Computed values

Crystal & Symmetry & Functional & Magnetic moment [μB/atom] \\
\hline
Ce4O4S3 & Pbam & r2SCAN & 0.04 \\
NiRh3Pt & C2/m & r2SCAN & 0.39 \\
Y$_{7}$FeI$_{12}$ & R$\bar{3}$ & r2SCAN+rVV10 & 0.05 \\
Na$_{2}$AgPuBr$_{6}$ & P2$_{1}$/c & r2SCAN+U & 0.50 \\
LiEu$_{2}$(CN$_{2}$)I$_{3}$ & Fd$\bar{3}$m & r2SCAN & 1.56 \\
K$_{4}$Cu$_{3}$(HAsO$_{4}$)$_{2}$(AsO$_{4}$)$_{2}$ & P2$_{1}$/c & r2SCAN & 0.00 \\
LaYCo$_{6}$ & R3m & r2SCAN & 1.01 \\
Y$_{4}$Fe$_{2}$Ga$_{5}$ & P2/m & r2SCAN & 0.00 \\
CuZnF$_{4}$ & C2/c & r2SCAN & 0.00 \\
CrZrTe$_{4}$ & P2/m & r2SCAN+rVV10 & 0.44 \\
La$_{13}$Gd$_{3}$O$_{24}$ & P1 & r2SCAN & 0.17 \\
CsPuCl$_{6}$ & C2/m & r2SCAN+rVV10 & 0.00 \\